DFT results

At the PBEsol ΔSCF on r2SCAN geometries level, Be at the B position neighboring H at an interstitial site (Be_B–H_i) in h-boron nitride (P63/mmc) (at the measured lattice, charge 0, atom: Be with 3 N at 1.53 to 1.65 Å, part of the defect) (remark: such values missed their lab check, which had only other elements) shows a Be 1s BE shift referenced to the beryllium-on-boron defect with charge -1 of 2.05 eV.